Simulation summary

According to HSE06 at r2SCAN's lattice, a B–In defect pair (B_Si–In_Si) in diamond cubic Si [#227] (defect charge -1, point group C3v) has a mean B–Si distance over 3 neighbors of the defect B atom in a 64-site cell with one k-point of 2.045 Å.
According to PBEsol at r2SCAN's lattice, a B–Cl defect pair (B_C–Cl_C) in 4H-SiC [#186] (4H, q = +2, Cs symmetry) has an average B–Si bond length over 3 bonds to the defect B of 1.892 Å.